Task: estimate the r2SCAN+rVV10 result for a neutral Sc-on-vanadium antisite defect in scandium vanadium fluoride (ScVF₆) in Fm-3m, cubic (calculated in a cell of 32 atoms).
Answer: net spin moment of the cell 6 μB and largest spin moment on one atom 1.637 μB

Task: estimate the HLE17 result for a neutral Ga vacancy in ordered In₀.₂₅Ga₀.₂₅Al₀.₅N in P-42c, tetragonal (calculated in a cell of 32 atoms).
Answer: net spin moment of the cell 2.991 μB and largest spin moment on one atom 0.540 μB

Task: estimate the LDA result for Mo substituting for Ca in CaAl2O4 in P21/m (1 in 4).
Answer: net spin moment of the cell 4 μB and largest spin moment on one atom 3.705 μB

Task: estimate the r2SCAN result for a Fe-on-Ni substitution in intermetallic CoNiCu₂ in P-6m2, hexagonal (sublattice concentration 1/9) (remark: doubtful).
Answer: net spin moment of the cell 22.18 μB

Task: estimate the WC result for a neutral Ni vacancy (site 2 of 2) in lithium nickel fluoride (LiNiF₃) in R-3, rhombohedral (calculated in a cell of 40 atoms).
Answer: net spin moment of the cell 0.036 μB and largest spin moment on one atom 1.658 μB

Q: What does PBEsol give for a Sc-on-W substitution (site 1 of 2) in monoclinic WO₃ in P2₁/c, monoclinic (sublattice concentration 1/8) (remark: doubtful)?
A: The net spin moment of the cell is 3 μB and the largest spin moment on one atom is 0.524 μB.

Task: estimate the r2SCAN+D3(BJ) result for a Br-on-S substitution in ordered BaS₀.₂₅Se₀.₇₅ in Pmmm, orthorhombic (sublattice concentration 1/4) (remark: doubtful).
Answer: net spin moment of the cell 0.000 μB and largest spin moment on one atom 0.000 μB

Task: estimate the PBEsol result for a neutral Sr vacancy in Sr₂HFCl₂ in P-4m2, tetragonal (calculated in a cell of 24 atoms).
Answer: net spin moment of the cell 2 μB and largest spin moment on one atom 0.737 μB

Task: estimate the rVV10 result for Sb substituting for Se in TeOSe in P21/m (1 in 8).
Answer: net spin moment of the cell 1 μB and largest spin moment on one atom 0.341 μB

Q: What does PBEsol give for a Si-on-P substitution in a sheet of GeP (sublattice concentration 1/18)?
A: The net spin moment of the cell is 1 μB and the largest spin moment on one atom is 0.176 μB.

Task: estimate the rev-vdW-DF2 result for a neutral Sb vacancy in rubidium magnesium antimonide (RbMgSb) in P4/nmm, tetragonal (calculated in a cell of 48 atoms) (remark: doubtful).
Answer: net spin moment of the cell 0.499 μB and largest spin moment on one atom 0.009 μB

Task: estimate the r2SCAN result for a neutral Zr vacancy in ordered Hf₀.₅Zr₀.₅O₂ in I4₁/a, tetragonal (calculated in a cell of 24 atoms).
Answer: net spin moment of the cell 3.999 μB and largest spin moment on one atom 0.670 μB